First-principles data

crystal  symmetry  case  method  result
MgZnO2  P3m1  +1% biaxial strain in the (0001) plane  PBE+D3  strain-induced change in total energy 1.106 meV per atom; mean biaxial stress (tension positive) 1.857 GPa
monoclinic Pt3TiSi3Ge  Pm, #6  -  PBEsol  cell length a 5.587 angstrom; unit cell dimension b 3.569 angstrom; lattice parameter c 6.170 angstrom; D_calc 10.66 g cm⁻³; average nearest-neighbor distance 2.447 angstrom; lattice angle β of the conventional cell 90.49 deg
rhombohedral Al4PAs2Sb  R3m, #160  +1% uniaxial strain along [0001]  PBEsol  volume 24 Å^3/atom
hexagonal InAg  P-6m2, #187  -2% biaxial strain in the (11-20) plane  MACE-MPA-0 (machine-learned potential)  strain-induced change in total energy 3.281 meV per atom; mean biaxial stress (tension positive) -1.207 GPa